DFT results

| formula | symmetry | theory | incompressibility [GPa] |
|---|---|---|---|
| SnSi7 | Amm2 | PET-OMat-S (machine-learned potential) | 77 |
| KSb2 | Fd-3m | DFT (PBEsol) | 37 |